DFT results

At the HSE level, a pair made of substitutional Pt and substitutional C in c-Si (charge -1, spin 1/2, about Cs symmetry, nucleus: Si with 4 Si at 2.35 to 2.37 Å, 3.8 Å from the atom with the most spin, mean of 2 alike) shows an integrated spin magnetization in the atom's Voronoi volume of 0.039 electrons, a Ns↑ − Ns↓ in the atom's PAW sphere of 0.004 electrons, a p-orbital spin population in the atom's PAW sphere of 0.010 electrons and a Nd↑ − Nd↓ in the atom's PAW sphere of 0.002 electrons.